cubic ZrO2 (111) deposited on 1L-MoTe2 by r2SCAN+rVV10 (remark: it rests on a soft mode; an idealized interface; this method failed its lab check) => inverse interface capacitance with relaxed ions 4.8 m²/F, added equivalent oxide thickness with relaxed ions 1.7 Å
triclinic HfZrO4 (110) deposited on fcc Au (100) by r2SCAN+rVV10 (remark: an idealized interface; this method failed its lab check) => inverse interface capacitance with relaxed ions 1.2 m²/F, added equivalent oxide thickness with relaxed ions 0.4 Å
hexagonal AlN (11-20) deposited on fcc Pd (111) by r2SCAN+rVV10 (remark: an idealized interface; this method failed its lab check) => inverse interface capacitance with relaxed ions -0.6 m²/F, added equivalent oxide thickness with relaxed ions -0.2 Å
ferroelectric orthorhombic HfO2 (210) deposited on fcc Pt (111) by r2SCAN+rVV10 (remark: an idealized interface; this method failed its lab check) => inverse interface capacitance with relaxed ions 0.7 m²/F, added equivalent oxide thickness with relaxed ions 0.2 Å
triclinic HfZrO4 (001) deposited on cubic TaC (100) by r2SCAN+rVV10 (remark: an idealized interface; this method failed its lab check) => inverse interface capacitance with relaxed ions -0.7 m²/F, added equivalent oxide thickness with relaxed ions -0.2 Å
trigonal La2O3 (0001) deposited on fcc Au (100) by r2SCAN+rVV10 (remark: an idealized interface; this method failed its lab check) => inverse interface capacitance with relaxed ions 0.3 m²/F, added equivalent oxide thickness with relaxed ions 0.1 Å
hexagonal AlN (11-20) deposited on fcc Al (111) by r2SCAN+rVV10 (remark: an idealized interface; this method failed its lab check) => inverse interface capacitance with relaxed ions -0.2 m²/F, added equivalent oxide thickness with relaxed ions -0.1 Å
hexagonal BeO (10-10) deposited on cubic TiN (100) by r2SCAN+rVV10 (remark: an idealized interface; this method failed its lab check) => inverse interface capacitance with relaxed ions -1.4 m²/F, added equivalent oxide thickness with relaxed ions -0.5 Å